DFT results

r²SCAN on HSE06 geometries predicts that Pt on Hf's site in HfZrO4 (Pc) (polar orthorhombic phase, Hf and Zr in alternate (001) planes, charge -1, spin 1/2, about C1 symmetry, nucleus: Zr with 7 O at 2.03 to 2.28 Å, 3.22 Å from the atom with the most spin) (remark: not checked against measurements) has a quadrupolar coupling constant of ⁹¹Zr of -32.7 MHz. HSE06 gives a Ge-on-Zr substitution neighboring a C-on-O substitution in baddeleyite (ZrO2) (charge +1, spin 1/2, on the O site with 4 Zr at a mean 2.21 Å, about C1 symmetry, nucleus: Zr with 7 O at 2.02 to 2.33 Å, 3.24 Å from the atom with the most spin) (remark: this charge is never the stable one) a quadrupolar coupling constant of ⁹¹Zr of -38.2 MHz, a ηQ of 0.40, a Voronoi spin population of the atom of 0.009 electrons, a l = 0 projected spin population in the atom's PAW sphere of 0.002 electrons, a local p-channel spin population (PAW-sphere projection) of 0.001 electrons and an atomic d spin population ρd (PAW sphere) of 0.006 electrons.